Computed values

We ran r2SCAN+rVV10 on the (511) facet of lead diselenide (PbSe₂) in Pa-3, No. 205 (remark: perhaps lowered by a distortion) and found that its surface energy is 0.37 J/m².
We ran r2SCAN meta-GGA on the (211) facet of AgCs in Pm-3m, No. 221 (remark: perhaps lowered by a distortion) and found that its surface energy is 0.13 J/m².
We ran r2SCAN meta-GGA on the (0001) surface of Fe6ZnAlC2 in R-3m and found that its surface energy is 2.33 J/m².
We ran r2SCAN meta-GGA on the (110) facet of AlPt₅Li₂ in Immm, No. 71 and found that its surface energy is 1.67 J/m².
We ran r2SCAN meta-GGA on the (110) surface of ZrMn4Si2 in P42/mnm and found that its surface energy is 1.99 J/m².
When the (110) facet of Fe₄YSi₂ in Pnnm, No. 58 is calculated with r2SCAN meta-GGA, the surface energy is 1.87 J/m².
When the (10-11) surface of Co2TiIn in P63/mmc is calculated with r2SCAN meta-GGA, the surface energy is 1.90 J/m².
We ran r2SCAN meta-GGA on the (10-11) facet of vanadium(II) oxide (VO) in P6₃/mmc, No. 194 and found that its surface energy is 1.87 J/m².
We ran r2SCAN meta-GGA on the (110) facet of Nb₂Fe₂YCa₂NaO₁₂ in Cc, No. 9 (remark: may be polar) and found that its surface energy is 1.26 J/m².
We ran r2SCAN+rVV10 on the (110) facet of half-Heusler BiMgLi in F-43m, No. 216 and found that its surface energy is 0.22 J/m².
When the (001) surface of VCr3Si8 in P4/mmm is calculated with r2SCAN meta-GGA, the surface energy is 2.46 J/m².
We ran r2SCAN+U+rVV10 on the (100) surface of CdMnGeO4 in Pnma (another cut) and found that its surface energy is 1.63 J/m².
When the (130) surface of Cs3TlSc2Te6 in C2/c is calculated with r2SCAN meta-GGA, the surface energy is 0.09 J/m².
We ran r2SCAN meta-GGA on the (10-10) surface of TiNb2O6 in P321 and found that its surface energy is 1.10 J/m².
We ran r2SCAN meta-GGA on the (101) facet of triniobium aluminide (Nb₃Al) in P4₂/n, No. 86 and found that its surface energy is 2.09 J/m².
We ran r2SCAN meta-GGA on the (010) facet of V₈CuO₂₀ in Amm2, No. 38 and found that its surface energy is 0.62 J/m².
When the (11-23) facet of Co₃Mn₂Ge in R-3m, No. 166 is calculated with r2SCAN meta-GGA, the surface energy is 1.95 J/m².
When the (11-23) surface of Zr3Ti3Cr6Ge5Si in P-62m is calculated with r2SCAN meta-GGA, the surface energy is 2.01 J/m².
We ran r2SCAN meta-GGA on the (112) facet of MnCrTiC in P4/nmm, No. 129 and found that its surface energy is 2.22 J/m².
When the (311) facet of Li₆SbOF in F-43m, No. 216 is calculated with r2SCAN+rVV10 (remark: may be polar), the surface energy is 0.59 J/m².
When the (10-11) surface of Nb13B2N5 in P3 is calculated with r2SCAN meta-GGA, the surface energy is 2.86 J/m².
We ran r2SCAN meta-GGA on the (001) facet of AlCo₂Mn₅ in P4/mmm, No. 123 and found that its surface energy is 1.73 J/m².
When the (120) facet of BeBrF in Pbcm, No. 57 is calculated with r2SCAN+rVV10, the surface energy is 0.10 J/m².
We ran r2SCAN meta-GGA on the (01-11) surface of ZrNb3Fe6Ga2 in P3m1 and found that its surface energy is 2.43 J/m².